First-principles data

r2SCAN meta-GGA gives Hf substituting for Ti in ZrTiSi2O8 [Cm] (1 in 4) (remark: doubtful) a ΔE<sub>sub</sub> of -1.42 eV. AM05 predicts that Pb<sub>Hg</sub> in stannite-type Cu<sub>2</sub>HgSiTe<sub>4</sub> (1/4 substitution) has a net spin magnetisation per cell of 0.003 μ_B and a maximum local spin moment of 0.000 μ_B. HSE06 hybrid DFT predicts that KCd<sub>2</sub>Zn<sub>2</sub>As<sub>3</sub> [R-3m, #166] has a cell volume per atom of 24.8 Å³/atom. r2SCAN meta-GGA predicts that the (110) surface of Sc5RuAl4 [P4/mmm] (7.0 Å film) has a surface energy γ of 1.59 J/m^2. r2SCAN meta-GGA gives SrV2O5 [P21/m] a computed largest gap near E<sub>F</sub> of 2.096 eV and a computed electronic gap between occupied and empty levels of 1.156 eV. PET-OMAD-S (machine-learned potential) predicts that Ti<sub>3</sub>AgTe<sub>6</sub> [R-3, #148] (remark: without LO-TO splitting) has an ω<sub>max</sub>(Γ) of 265 cm^-1. GGA-PBEsol predicts that Sb<sub>Se</sub> in PdSe<sub>2</sub>O<sub>5</sub> [C2/c, #15] (1/8 substitution) has a net spin magnetisation per cell of 1 μ_B and a maximum local spin moment of 0.255 μ_B. HSE06 hybrid DFT predicts that Ta<sub>Ti</sub> in ZrTiIr<sub>2</sub>Co<sub>2</sub>Zn<sub>2</sub> [P-4m2, #115] (1/4 substitution) (remark: doubtful: the average over energy may be far from the value at the Fermi level itself, and can even change the other way) has an electronic density of states near the Fermi level (within about 0.4 eV) of 0.296 states/eV per atom. r2SCAN meta-GGA predicts that Y3NiGa3Sn2 [P-62m] has an electronic density of states near the Fermi level (within about 0.2 eV) of 0.461 states/eV per atom. PET-OMAD-S (machine-learned potential) gives Sn<sub>2</sub>GeC [C2/m, #12] an incompressibility of 75 GPa. r2SCAN+D3(BJ)-ATM predicts that SrAg<sub>2</sub>Te<sub>2</sub> [C2/c, #15] has a directionally averaged hole effective mass (harmonic mean) of 0.445 m_0. r2SCAN+SOC gives the (11-20) surface plane of YScAu<sub>2</sub>Ga<sub>2</sub> [P-3m1, #164] (6.6 Å thin film) a surface energy γ of 1.58 J/m^2.